Calculated properties

r²SCAN molecular dynamics run on initially bare TiN(100) surface with N replaced by 2 O (1.4 per nm²), recoil ejection of TiO2 from the surface, Ti at z_top − 1.65 Å (z_top = highest atom), TiO2 kicked as one unit along the outward normal with its shared ligands, bonded to the surface via 4 Ti-N and 4 O-Ti, A = 0.71 nm², T = 0 K, 13.15 eV recoil, single trajectory finished: kinetic energy of the TiO2 along the normal (at 97.62 fs) = 1.85 eV, kinetic energy of the TiO2 along the normal (at 122.35 fs) = 1.48 eV, kinetic energy of the TiO2 along the normal (at 151.57 fs) = 1.25 eV